* rhombohedral Sb2Te3 (R-3m), interstitial Li: r2SCAN+rVV10 Bader charge of the Li atom (defect charge +1) 0.88 e